DFT results

We ran DFT (r2SCAN) on Y5Ag2Sb in I4/mcm and found that its bulk resistivity times mean free path along the axis where the product is largest is 32.2 ×10⁻¹⁶ Ω m².
When MgZr2Ti in P4/mmm is calculated with DFT (r2SCAN), the bulk resistivity times mean free path along the axis where the product is largest is 21.7 ×10⁻¹⁶ Ω m².
When Tm3Fe4Ge4 in Immm is calculated with DFT (r2SCAN), the bulk resistivity times mean free path along the axis where the product is largest is 46.0 ×10⁻¹⁶ Ω m².
When YPt2Si in Pnma is calculated with DFT (r2SCAN), the bulk resistivity times mean free path along the axis where the product is largest is 36.4 ×10⁻¹⁶ Ω m².
We ran DFT (r2SCAN) on Mg5InSn2 in Immm and found that its bulk resistivity times mean free path along the axis where the product is largest is 19.3 ×10⁻¹⁶ Ω m².
When Ti5P3O in P63/mcm is calculated with DFT (r2SCAN), the bulk resistivity times mean free path along the axis where the product is largest is 29.1 ×10⁻¹⁶ Ω m².
We ran DFT (r2SCAN) on HfRu4Ga3 in Pmmm and found that its bulk resistivity times mean free path along the axis where the product is largest is 16.6 ×10⁻¹⁶ Ω m².
We ran DFT (r2SCAN) on La6MgAg in I4/mmm and found that its bulk resistivity times mean free path along the axis where the product is largest is 76.1 ×10⁻¹⁶ Ω m².